Simulation summary

Q: What does r²SCAN give for MoZn₇ intermetallic (space group Fm-3m)?
A: The mean onsite force constant of the molybdenum atoms is 200 N/m and the mean onsite force constant of the zinc atoms is 80 N/m.